Within r2SCAN+rVV10, Bi4HfTi [I422, tetragonal] is found to have a C_abs/V of a small sphere in water (400–700 nm) of 9.0 μm²/μm³ and a C_abs/V of a small sphere in water (700–1350 nm) of 3.3 μm²/μm³.
Al2TiV [P4/mmm, tetragonal] was studied in DFT (r2SCAN), where its C_abs/V of a small sphere in water (400–700 nm) equals 15 μm²/μm³ and its C_abs/V of a small sphere in water (700–1350 nm) equals 4.6 μm²/μm³.
Sn3IrS8 [C2/m] was studied in r2SCAN+rVV10, where its C_abs/V of a small sphere in water (400–700 nm) equals 4.7 μm²/μm³ and its C_abs/V of a small sphere in water (700–1350 nm) equals 4.2 μm²/μm³.
Within DFT (r2SCAN), AgHfSc2 [P4/mmm, tetragonal] is found to have a C_abs/V of a small sphere in water (400–700 nm) of 21 μm²/μm³ and a C_abs/V of a small sphere in water (700–1350 nm) of 5.1 μm²/μm³.
Er3P4Pd7 [C2/m, monoclinic] was studied in DFT (r2SCAN), where its C_abs/V of a small sphere in water (400–700 nm) equals 15 μm²/μm³ and its C_abs/V of a small sphere in water (700–1350 nm) equals 6.8 μm²/μm³.
ScNiCuAl [F-43m] was studied in DFT (r2SCAN), where its C_abs/V of a small sphere in water (400–700 nm) equals 23 μm²/μm³ and its C_abs/V of a small sphere in water (700–1350 nm) equals 5.8 μm²/μm³.
Within DFT (r2SCAN), BiPd14Zn [P4/mmm, tetragonal] is found to have a C_abs/V of a small sphere in water (400–700 nm) of 17 μm²/μm³ and a C_abs/V of a small sphere in water (700–1350 nm) of 3.7 μm²/μm³.
Within DFT (r2SCAN), Ga4PdRh5 [P4/mmm, tetragonal] is found to have a C_abs/V of a small sphere in water (400–700 nm) of 17 μm²/μm³ and a C_abs/V of a small sphere in water (700–1350 nm) of 5.2 μm²/μm³.